Compound & Space group & Case & Functional & Computed lowest direct bandgap [eV] \\
\hline
Cs2MgSiS4 & I-42m & - & DD-r2SCANH & 5.636 \\
Ga2AlPAs2 & I-4m2, tetragonal & -0.8% biaxial strain in the (001) plane & HSE06 & 2.300 \\
ordered LiMg0.5Cd0.5N & R3m, rhombohedral & - & BEEF-vdW & 0.379 \\
Ba2YAsO6 & Fm-3m, cubic & on the lattice of Ba2ScAsO6 & LDA & 4.106 \\